First-principles data

| Compound | Space group | Functional | Remark | Result |
|---|---|---|---|---|
| ZnCrY₂As₂O₂ | P-4m2 | DFT-r2SCAN | - | number of 4s electrons per arsenic atom in filled states 1.7; DOS-weighted average of E − EF over occupied As 4s states -11.30 eV; number of 4p electrons per arsenic atom in filled states 4.2; DOS-weighted average of E − EF over occupied As 4p states -3.12 eV; number of 2p electrons per oxygen atom in filled states 4.9; DOS-weighted average of E − EF over occupied O 2p states -4.56 eV |
| Gd₂CN₃I | Cmmm | DFT-r2SCAN | - | B/G 2.06; longitudinal wave velocity 4.58 km s⁻¹; shear sound velocity 2.49 km s⁻¹; vm 2.78 km s⁻¹; T_Debye 318 K; κ_min 0.79 W/(m·K) |
| C10H16Ag2I4N4 | P-1 | r²SCAN+rVV10 | - | conduction-band effective mass 2.30 m_0 |
| ScCeRbCl₆ | C2/c | r²SCAN+U | - | calculated smallest direct gap 0.44 eV |
| Al₂CuZr₂ | C2/m | DFT-r2SCAN | - | formation energy from the elements -0.46 eV atom⁻¹ |
| Cu₄Fe | R-3m | DFT-r2SCAN | - | PDOS(EF) of iron 3d orbitals per eV per atom of Fe 0.90; PDOS(EF) of copper 3d orbitals per eV per atom of Cu 0.11 |
| MoP₂O₈ | P2₁2₁2 | DFT-HSE06 | - | calculated smallest direct gap 5.27 eV; calculated band-gap energy (incl. SOC) 5.18 eV |
| C₄N₂S₆F₁₆As₂ | P-1 | r²SCAN+rVV10 | - | formation energy from the elements -1.34 eV atom⁻¹ |
| Bi₂YNa₃Te₆ | C2/m | r²SCAN+rVV10 | - | ⟨q_Bader⟩(Na) 0.85 e; ⟨q_Bader⟩(Y) 1.88 e; ⟨q_Bader⟩(Bi) 0.90 e; ⟨q_Bader⟩(Te) -1.04 e |
| ScAc₂TmS₆ | P2₁/c | DFT-r2SCAN | 4f levels left out | calculated smallest direct gap 2.48 eV; calculated band-gap energy (incl. SOC) 2.42 eV; calculated smallest same-k valence-to-conduction gap with SOC 2.42 eV |
| C11H14ClNO2 | P21 | r²SCAN+rVV10 | - | C46 0.3 GPa |
| CsTlSeO4 | I-4 | r²SCAN+rVV10 | - | hole effective mass in the ab plane 5.8 m_0; m*h,∥c 13 m_0 |